Calculations on a regular Ge-Ge bond with added H and OH near the interface of GeO2 on Ge(001) (1.1 Å from interface 1 on the Ge side) with HISS (remark: one site in one model; shallow levels aren't counted; a lower structure may be missing) yield a q for all EF within the Ge band gap of 0.00 e. Calculations on I trapped at a vacancy of Si in TiSi2 (Cmcm) (the lowest of the inequivalent Si sites, I next to 4 Ti and 8 Si, including the vacancy's formation, I taken from I2 gas, removed Si referred to the pure element) with PBEsol on rescaled r²SCAN geometries (remark: not checked against measurements) yield a solution energy E_sol excluding zero-point energy of 3.85 eV and an E_sol incl. r2SCAN ZPE of 3.88 eV. Calculations on the Al_C–V_C pair in C (Fd-3m) (charge -1, spin 1, about D3d symmetry, nucleus: Al with 6 C at 2.02 Å, part of the defect, 2.02 Å from the atom with the most spin) with DD-PBE0 on HSE06 geometries yield a ²⁷Al nuclear quadrupole coupling constant (NQCC) of 0.34 MHz and a net spin within the atom's Voronoi cell of 0.046 electrons. Calculations on HCl-mediated Sc–N bond scission in the ScN model cluster Sc(OH)F(H2O)-NHSc(OH)2(H2O) in water (pathway with the new ligand coordinating to the metal first, 3 additional explicit waters, preformed etchant complex at 1 mol/L) with ωB97M-V/C-PCM//B3LYP-D4 (remark: this method missed its lab check; the change with temperature is unreliable; the metal has fewer neighbors than in many solids, so may react far more easily than its film; the metal may hold too few waters; ωB97M-V's barriers on metals are below measured ones; forms with a further bridge, which can be much lower, were left out) yield a log10 of the pseudo-first-order Eyring rate constant per bond in s⁻¹ at 80 °C and 1 mol/L preassociated etchant of 4.6. Calculations on the Ga_Al–V_Al pair in theta-Al2O3 (C2/m) (charge -2, spin 1/2, on the Al site with 4 O at a mean 1.77 Å and the Al site with 4 O at a mean 1.77 Å, about C1 symmetry, nucleus: Al with 6 O at 1.85 to 2.02 Å, 1.9 Å from the atom with the most spin) with DFT-HSE06 (remark: the isotropic part lacks core polarization) yield a principal ²⁷Al hyperfine coupling of smallest magnitude of -21.4 MHz, an aluminum-27 A-tensor principal value ranked second by magnitude of -24.8 MHz and a largest-magnitude principal value of the ²⁷Al hyperfine tensor of -25.0 MHz. Calculations on *CH3CH(CH3)OH → *CH3CH(CH3)O + *H on PF3*-precovered Rh(111), 3.0 PF3* nm⁻² (supercell area of 1.01 nm²) with harmonic transition-state theory on RPBE//rev-vdW-DF2 (remark: any barrier to entering the layer is left out; may be too fast, as any rise to the separated fragments isn't counted) yield a base-10 logarithm of the reaction probability per incident gas molecule at 300 °C, if not blocked by the layer of -12.5. With DFT-HSE06, we obtain for interstitial H near the interface of nitrided SiO2 on 4H-SiC(11-20) (on the a-SiO2 side, 4.9 Å from interface 2, bonds: 1 O at charge +1, 1 Si at charge -1) (remark: one site in one model) a total spin moment in charge state +1 of 0.00 μB, a nearest-neighbour distance of the H atom (H–O), q = +1 of 1.001 Å and an IAO partial charge on H (charge state +1) of 0.42 e. With r²SCAN+rVV10, we obtain for the point defect Sn_Se in rhombohedral InSe (substitutional site 3a, coordination number 3 with In ligands, mean bond length at the site 2.65 Å) a tin Bader net charge at a total defect charge of +2 of 0.95 e. Calculations on a C atom (bonded to 3 H and C) of gaseous propionic acid (EtCOOH) (free molecule) with CCSD(T) with a fixed core hole on r²SCAN+rVV10 geometries yield a C 1s core-level shift with respect to C bound to 4 H atoms in gaseous CH4 of 0.09 eV. With rev-vdW-DF2//r²SCAN+rVV10, we obtain for the reaction CH3(g) + H* → CH4(g) (abstraction by a radical) at a surface Ge atom next to Ge on Si(001)-2×1 with H termination (cell area 2.36 nm²) (remark: not checked against measurements) a pre-reaction adsorption energy (negative = energetically favorable) of -0.14 eV, an energy of reaction ΔEr (reactants and products both separated) of -1.62 eV, a pre-desorption reaction energy E_rxn (vs. separated reactants) of -1.75 eV and an energy of desorption of the volatile reaction product of 0.13 eV. Calculations on an O atom (bonded to 1 Ga and 2 Zn; 3.06 Å from the defect) at interstitial H (charge -1; as a hydroxyl; nearest metals Ga at 2.3 Å, Zn at 2.4 Å, In at 2.9 Å, Zn at 3.1 Å and In at 3.3 Å) in amorphous In-Ga-Zn oxide (In:Ga:Zn = 2:1:2) with DFT-r2SCAN (remark: not checked against measurements; a learned potential made the glass; the structure isn't a minimum in HSE06; metals trap two of the electrons, and in HSE06 such forms are almost never as stable as charge +1; includes a lasting rearrangement of the glass; without the cell's charged background, about 0.2 eV higher per unit of positive charge; with the core hole its sign may differ) yield an O 1s XPS binding energy shift (initial-state approximation) referenced to the mean of all O sites in the defect-free film of -0.03 eV and an O 1s BE shift (initial state only, same atom, defective minus pristine) of -0.08 eV. With r²SCAN+rVV10, we obtain for Hf0.5Zr0.5O2:Sc (Pca2₁, 12.5% cation-site substitution, 3.12% of O sites vacant for charge balance) (epitaxially strained to the (001) plane of the polar phase at 0% biaxial strain, in its own lowest-energy orientation, single Hf14Zr14Sc4O62 SQS) (remark: not checked against measurements) an energy above the polar Pca2_1 film of 0.0 meV per formula unit. Calculations on the point defect O_i in WN (Pm-3m) (O on the N site with the host atom pushed off it, p(O2) = 1 bar, assuming no compound formation) with PBEsol on rescaled r²SCAN geometries (remark: not checked against measurements; the lowest interstitial has a host atom off its site, which may take a high barrier to reach; in the undisturbed crystal it would dissolve less, bind to vacancies much more strongly and perhaps move faster; beyond the dilute limit, so only a formal value) yield a log10 of the oxygen solubility (atoms per host atom) at 100 °C of 21.3, a log10 of the oxygen solubility (atoms per host atom) at 400 °C of 9.8 and a log10 of the oxygen solubility (atoms per host atom) at 800 °C of 4.6. With LAK with a full core hole on r²SCAN geometries, we obtain for an O atom (neighbours Ga at 1.85 Å (which has 5 O), Zn at 1.89 Å (4 O), Ga at 1.89 Å (4 O)) in amorphous oxide with a metal composition of In:Ga:Zn = 4:2:3 (quenched structure 6, no defects, broadening of 1 eV, energy axis shifted so the ZnO peak matches experiment) (remark: such values missed their lab check; a learned potential made the glass) an O K-edge XANES onset energy at σ = 0.25 Mb of 532.58 eV, an O K-edge XAS centroid (528–548 eV) of 538.63 eV, a location of the 1st of 2 maxima in the O K-edge absorption cross-section of 535.0 eV and a photon energy of O K-edge absorption peak 2 of 2 of 538.2 eV. Calculations on Si diffusing interstitially in W2N (I4_1/amd) with optB86b-vdW on r²SCAN geometries (remark: not checked against measurements; the host's order may not be its lowest; a lower, disordered structure isn't counted) yield a migration energy in the (001) plane of 1.90 eV, a migration energy for three-dimensional diffusion of 2.53 eV and a formation energy of the highest transition state for Si migration, referenced to bulk Si of 6.08 eV. Calculations on an O atom (bonded to 3 Ga; 3.74 Å from the defect) at an O vacancy (charge 0; the missing O was bonded to 3 Ga; nearest metals Ga at 1.6 Å, Ga at 1.8 Å, Ga at 2.1 Å, Ga at 3.1 Å and Ga at 3.3 Å) in a-Ga2O3 with LAK on r²SCAN geometries (remark: such values missed their lab check; a learned potential made the glass) yield a C_Q(¹⁷O) of 5.40 MHz. With TASK, we obtain for Au on Si's site with added H near the interface of SiO2 on Si0.75Ge0.25(001) strained to Si (3.6 Å into the Si0.75Ge0.25 from interface 1) (remark: one site in one model; one charge is only metastable; not checked against measurements) a (+1/0) charge transition level above the VBM of Si0.75Ge0.25 of -0.35 eV. With RPBE on r²SCAN geometries, we obtain for Pt substituting for Hf in amorphous Hf41Si11N48 (site average) (remark: not checked against measurements; a learned potential made the glass) a substitutional formation energy referenced to bulk Pt and bulk Hf of 2.43 eV. Calculations on HfCp(NMe2)3 adsorbed on bare Al(111) (coverage 0.91 per nm², intact) with r²SCAN+rVV10 (remark: some Bader basins are ill defined) yield a net Bader charge of the adsorbate of -0.21 e. With DFT-HSE06, we obtain for the Li_Ga–O_N pair in alpha-GaN (overall spin moment 2 μB when the defect charge is +1, 1 μB when it is 0) (remark: from an extrapolated curve; such values missed their lab check) a relaxation energy in charge state +1, from the equilibrium geometry of charge state 0 of 0.57 eV and a Huang–Rhys factor in charge state +1, starting from the geometry of charge state 0 of 14. With RPBE on r²SCAN geometries, we obtain for W migration by the vacancy mechanism in ZrSi2 (Cmcm) (on Zr's site, paired with a vacancy of Zr, axes c < a < b) (remark: the same calculation in r2SCAN missed its lab check; an upper bound) an Ea for diffusion at constant cv of 4.11 eV. Calculations on the band of the bend of OH bonded to Si (mixed with the Si-O stretch of OH bonded to Si; the lower in wavenumber of 2 such; one mode per cell) at the reacting site after the step O-H* + HfCl4 → O-HfCl3* + HCl on β-Si3N4(0001) functionalized with OH at 6.0/nm² and NH at 6.0/nm² (1.5 nm² surface cell) with DFT-PBEsol (remark: such values missed their lab check in r2SCAN+rVV10; the product may have lower forms) yield a harmonic vibrational wavenumber ν̃ of 821 cm⁻¹. Calculations on vacancy-assisted Rh migration in TiTaN2 (I4_1/amd) (ordered-alloy cell, substitutional defect at N as a complex with a N monovacancy) with DFT-r2SCAN (remark: this method missed its lab check) yield an Ea for diffusion at constant cv of 2.28 eV. With HSE06 on r²SCAN geometries, we obtain for an In atom (bonded to 6 O at 2.12 to 2.32 Å) in amorphous oxide with a metal composition of In:Ga:Zn = 5:1:6 (quenched sample no. 7, free of defects) (remark: such values missed their lab check, which had only other elements; a learned potential made the glass) a quadrupole coupling constant C_Q of ¹¹⁵In of 235 MHz. Calculations on a Cl atom (bonded to Al) of intact adsorbed AlCl3 on bare W(110) (coverage 0.88 per nm²) with r²SCAN on r²SCAN+rVV10 geometries (remark: at best metastable, as a reacted form is lower; a charge-transfer final state, so the main line may lie higher) yield a final-state Bader charge of Cl, including the core-hole charge of -0.04 e and a Bader electron gain ΔN of the adsorbate in response to core ionization (overestimates the transferred charge) of 0.73. Calculations on HCl-covered tetragonal SrTiO3(001), SrO-terminated, at 0.8 HCl per nm², starting from the bare surface (1.21 nm² supercell) with RPBE//r²SCAN+rVV10 yield a vacuum level offset between the modified and unmodified surfaces (modified minus unmodified), referenced to the bulk-like region of the slab of 1.08 eV. Calculations on the second transition state in the aqueous cleavage of the Si-As bond of SiH2(OH)-AsH2 (a cluster model of arsenic-doped silicon) by water (helped by NH3) (3 further explicit waters, etchant at 1 mol/L, associative path; at this point: Si-As breaks) with B3LYP-D4/C-PCM yield a d(Si–As) for the bond to the leaving group of 2.932 Å and an absolute value of the imaginary frequency of 57 cm⁻¹. Calculations on the reaction CH3CH2OH* → CH3CHOH* + H* on Mo(110) precovered with 10.7 CO per nm² (1.12 nm² cell) with RPBE//rev-vdW-DF2 yield an energy of the activated complex relative to the reactant in the gas phase of 2.80 eV. Calculations on an O atom (bonded to 3 Ga; 3.45 Å from the defect) at an O vacancy (charge 0; the missing O was bonded to 3 Ga; nearest metals Ga at 1.5 Å, In at 2.2 Å, Ga at 2.8 Å, Ga at 2.9 Å and Ga at 3.4 Å) in a-InGaO (In:Ga = 1:2) with LAK on r²SCAN geometries (remark: such values missed their lab check; a learned potential made the glass) yield a C_Q(¹⁷O) of 5.07 MHz. With RPBE, we obtain for Fe_1 on Ir(111) (no reaction with the surface) (remark: the same calculation in r2SCAN+rVV10 missed its lab check) an energy required to remove the adatom from the surface to vacuum as a free atom of 3.78 eV. Calculations on an O atom (bonded to 3 In; 2.69 Å from the defect) at an O vacancy (charge +2; the missing O was bonded to 2 In and 2 Zn; nearest metals Zn at 2.1 Å, In at 2.4 Å, Zn at 2.5 Å, In at 2.7 Å and In at 3.2 Å) in a-InZnO (In:Zn = 2:1) with LAK on r²SCAN geometries (remark: such values missed their lab check; a learned potential made the glass) yield a C_Q(¹⁷O) of 4.84 MHz. With r²SCAN+rVV10, we obtain for Ru(acac)3 adsorbed on hydroxylated anatase TiO2(001), with 4.7 terminal OH per nm² (coverage 0.39 per nm², intact) (remark: the gap nearly closes, so it's sensitive to the cell and method; the real surface's reconstruction is left out) an energy cost of deforming the surface to its adsorbed geometry of 0.27 eV, an E_def(adsorbate) of 0.17 eV, an adsorbate-surface interaction energy relative to the deformed fragments of -1.84 eV and an E_ads,nl (nonlocal dispersion part of the adsorption energy) of -0.60 eV.